First-principles data

monoclinic Sc5Ru2 (C2/c, no. 15) by r2SCAN → unscreened plasma energy of free electrons 1.85 eV, least unscreened plasma energy over polarisations 1.53 eV, lowest plasmon 11.80 eV, sunlight absorbed by an opaque piece 44 %, daylight through a 10 nm film 21 %, width of hyperbolic range 0.00 eV
monoclinic Sc6As2PSe3 (C2/m, no. 12) by r2SCAN → shear modulus 60.5 GPa, Young's modulus 148 GPa, Poisson ratio 0.22, density 4.71 g/cm³, hydrostatic bulk modulus 89.6 GPa, universal anisotropy index 0.38
monoclinic K4NiPd3O8 (C2/m, no. 12) by r2SCAN+U shifted to the HSE06 gap → refractive index at long wavelengths 2.41, electronic permittivity 5.80, refractive index at 589 nm 2.68, birefringence at long wavelengths 0.530, birefringence at 589 nm 0.939, onset of direct absorption at 1 per μm 1.96 eV
tetragonal BaZr2As2O (P4/mmm, no. 123) by r2SCAN → mean interband ε2 from 800 to 2500 nm 6.1